Computed values

Q: What does GGA-PBE give for orthorhombic Al₃InN₆Sc₂ in Amm2 (-2% biaxial strain in the (001) plane)?
A: The energy relative to the unstrained cell is 9.677 meV/atom and the mean in-plane stress, positive in tension is -7.277 GPa.

Q: What does LDA give for WCrGe2Si2 in Amm2 (+1% biaxial strain in the (100) plane)?
A: The energy relative to the unstrained cell is 4.026 meV/atom and the mean in-plane stress, positive in tension is 4.734 GPa.

Q: What does SevenNet-l3i5 (machine-learned potential) give for InGa2AlO6 in Cm (+1% biaxial strain in the (100) plane)?
A: The energy relative to the unstrained cell is 1.717 meV/atom and the mean in-plane stress, positive in tension is 2.358 GPa.

Q: What does LDA give for NbW3S7Se in Pm (+2% biaxial strain in the (001) plane, other dimensions held)?
A: The energy relative to the unstrained cell is 12.51 meV/atom and the mean in-plane stress, positive in tension is 5.485 GPa.

Task: estimate the PET-MAD-S 1.6 (machine-learned potential) result for tetragonal Ba₂NbO₆Sn in P4/mmm (-0.75% biaxial strain in the (001) plane).
Answer: energy relative to the unstrained cell 1.595 meV/atom and mean in-plane stress, positive in tension -2.471 GPa

Task: estimate the PET-MAD-S 1.6 (machine-learned potential) result for trigonal Al₂C₄Hf₃Nb₃ in P-3m1 (-0.75% uniaxial strain along [0001]).
Answer: energy relative to the unstrained cell 0.678 meV/atom and uniaxial stress, positive in tension -2.069 GPa

Q: What does EAM (force field) give for tetragonal Co₃Fe₂Pt₃ in P4mm (+1% uniaxial strain along [100], other dimensions held)?
A: The energy relative to the unstrained cell is 1.122 meV/atom and the uniaxial stress, positive in tension is 2.888 GPa.

Task: estimate the PET-MAD-S 1.6 (machine-learned potential) result for FeSi-type RhSn (-0.5% uniaxial strain along [110]).
Answer: energy relative to the unstrained cell 0.174 meV/atom and uniaxial stress, positive in tension -0.729 GPa

Q: What does GGA-PBE give for rhombohedral ordered Sc₀.₅In₀.₅N in R-3m (+2% biaxial strain in the (0001) plane)?
A: The energy relative to the unstrained cell is 11.90 meV/atom and the mean in-plane stress, positive in tension is 7.652 GPa.

Task: estimate the PET-OMAD-S (machine-learned potential) result for TiVGa5 in Pmc21 (+2% biaxial strain in the (010) plane).
Answer: energy relative to the unstrained cell 8.042 meV/atom and mean in-plane stress, positive in tension 4.053 GPa

Q: What does LDA give for a 2D sheet of HfSeTe (+4.8% biaxial strain in its plane)?
A: The energy relative to the unstrained cell is 38.25 meV/atom and the mean in-plane stress, positive in tension is 2.726 N/m.

Task: estimate the MACE-MPA-0 (machine-learned potential) result for tetragonal ordered Zr₀.₇₅Ti₀.₂₅O₂ in I-42m (-1.5% biaxial strain in the (001) plane).
Answer: energy relative to the unstrained cell 7.474 meV/atom and mean in-plane stress, positive in tension -6.989 GPa

Q: What does PET-MAD-S 1.6 (machine-learned potential) give for zinc-blende SiGe in F-43m (+0.8% biaxial strain in the (110) plane)?
A: The energy relative to the unstrained cell is 1.329 meV/atom and the mean in-plane stress, positive in tension is 1.275 GPa.

Q: What does LDA give for monoclinic Al₇InN₄P₄ in Cm (+3% biaxial strain in the (010) plane)?
A: The energy relative to the unstrained cell is 21.32 meV/atom and the mean in-plane stress, positive in tension is 7.390 GPa.

Task: estimate the optB88-vdW result for a sheet of ZrSnS2Se2 (-2% uniaxial strain along a shortest lattice vector) (remark: doubtful: this method may have relaxed the cell to another structure than the given one).
Answer: energy relative to the unstrained cell 3.872 meV/atom

Task: estimate the GGA-PBEsol result for zinc telluride (+0.5% biaxial strain in the (110) plane).
Answer: energy relative to the unstrained cell 0.419 meV/atom and mean in-plane stress, positive in tension 0.482 GPa

Q: What does PET-OMAD-S+D3(BJ) (machine-learned potential) give for monoclinic HfS₈SnZr₂ in C2/m (+3% biaxial strain in the (001) plane, other dimensions held)?
A: The energy relative to the unstrained cell is 12.82 meV/atom and the mean in-plane stress, positive in tension is 3.047 GPa.

Task: estimate the r²SCAN result for a 2D sheet of NbTe₄W (+2% biaxial strain in its plane).
Answer: energy relative to the unstrained cell 7.380 meV/atom and mean in-plane stress, positive in tension 1.614 N/m

Task: estimate the PET-OMAD-S+D3(BJ) (machine-learned potential) result for hexagonal ordered W₀.₅Mo₀.₅Se₂ in P-6m2 (+2.4% biaxial strain in the (0001) plane, other dimensions held).
Answer: energy relative to the unstrained cell 16.77 meV/atom and mean in-plane stress, positive in tension 5.663 GPa

Task: estimate the GGA-PBEsol result for anhydrite (calcium sulfate) in Cmcm (+1.6% uniaxial strain along [100]).
Answer: energy relative to the unstrained cell 0.844 meV/atom and uniaxial stress, positive in tension 1.728 GPa

Task: estimate the PET-OMAD-S (machine-learned potential) result for rhombohedral C₅Nb₂V₂W in R-3m (-2% biaxial strain in the (0001) plane).
Answer: energy relative to the unstrained cell 12.36 meV/atom and mean in-plane stress, positive in tension -10.37 GPa

Task: estimate the GFN1-xTB (tight binding) result for tetragonal N₅NbTi₄ in I4/m (+3% biaxial strain in the (001) plane, other dimensions held).
Answer: energy relative to the unstrained cell 25.71 meV/atom and mean in-plane stress, positive in tension 13.51 GPa

Q: What does GGA-PBEsol give for cubic CGe₃Si₄ in P-43m (+1% biaxial strain in the (111) plane)?
A: The energy relative to the unstrained cell is 2.462 meV/atom and the mean in-plane stress, positive in tension is 2.218 GPa.

Q: What does PET-OMat-S (machine-learned potential) give for monoclinic NbO₅Ta in P2/m (+0.75% shear strain between [001] and [010])?
A: The energy relative to the unstrained cell is -0.248 meV/atom and the shear stress is 0.160 GPa.